CdCl$_2$ stacked on ZrSe$_2$ in parallel orientation, AbC CaB registry, sites lettered from the bottom, anions in capitals, strained to a common lattice by optB86b-vdW (remark: not checked against measurements; sensitive to the choice of valence shells) -> energy difference ΔE from the AbC AbC configuration 69.29 meV per unit cell, interlayer distance between facing atomic planes 3.625 Å
Al/Pd(100) (single adatom) by transition-state theory on PBEsol (remark: the same calculation in r2SCAN+rVV10 missed its lab check on barriers) -> Γ$_{hop}$ per path in the easiest direction at 25 °C 2.2e-08 s⁻¹, Γ$_{hop}$ per path in the easiest direction at 100 °C 0.00030 s⁻¹, Γ$_{hop}$ per path in the easiest direction at 250 °C 15 s⁻¹, Γ$_{hop}$ per path in the easiest direction at 400 °C 6300 s⁻¹
unpassivated (110) face of rutile-structured SnO$_2$, ordered monolayer of the carboxylic acid C12H24O3 (R-COOH → RCOO* + H*, R = 11-hydroxyundecyl, H* on a surface anion) by r2SCAN+rVV10 on rev-vdW-DF2 geometries (remark: this kind of calculation missed its lab check; sensitive to the slab's thickness; at one density or more, not every molecule is bonded to the surface; at one density or more, protons moved, so the layer isn't quite the equation's product) -> SAM packing density with the lowest energy per adsorbate (2.33 vs 3.11 vs 4.66) 2.33 molecules/nm²
monoclinic HfO$_2$ (P2$_1$/c), Sn–Ta defect pair (Sn$_{\mathrm{Hf}}$–Ta$_{\mathrm{Hf}}$), charge +1, atom: Ta with 7 O at 1.94 to 2.23 Å, part of the defect by HSE06 ΔSCF on r2SCAN geometries (remark: such values missed their lab check, which had only other elements; the frozen core may make Ta's shifts 10 to 20% too large) -> Ta 4f core-level binding energy shift relative to substitutional Ta on the Hf site in charge state +1 -0.11 eV
the reaction SiH3SiH2* → SiH3* + SiH2* on Si-terminated Mo3Si(110) precovered with 5.9 O per nm², 1.35 nm² cell by rev-vdW-DF2 (remark: this method missed its lab check on clean surfaces' barriers; the layer rearranges into a higher form than its reference, and a lower one may exist) -> reverse reaction barrier with respect to separately adsorbed products 0.66 eV, change in apparent activation energy relative to the clean surface, both measured from the gas phase 0.28 eV
wurtzite AlN, Al-site Os, charge +3, spin 1, about C3v symmetry, nucleus: Os with 4 N at 1.86 to 1.90 Å, part of the defect and with the most spin by r2SCAN on HSE06 geometries (remark: transition-metal guests' couplings missed their lab check; the orbital term is left out, and may be large; the isotropic part lacks core polarization; in a test radical the isotropic part was over 25% off the all-electron value) -> dipolar hyperfine coupling constant T of ¹⁸⁹Os (A$_∥$ = A$_{iso}$ + 2T) 13.3 MHz
amorphous In-Ga-Zn-O (In:Ga:Zn = 3:2:1), O atom (bonded to 3 In and 1 Ga at 1.83 to 2.64 Å), defect-free, quenched sample 3 by r²SCAN (remark: such values missed their lab check; a learned potential made the glass) -> ¹⁷O C_Q 2.93 MHz, EFG asymmetry parameter η 0.34
freestanding ZrO$_2$ membrane with (101) faces and 5 cation layers, derived from the polar oIII polymorph (Pca2_1), polar axis c, bare by LDA on r2SCAN+rVV10 geometries (remark: not checked against measurements; includes the effect of the field from its faces' net charge; it may have no barrier to the lower form; only metastable) -> surface excess energy per unit area relative to the parent crystal, averaged over both sides 1.905 J/m^2, energy with respect to the bulk monoclinic (P21/c) phase 922.1 meV per cation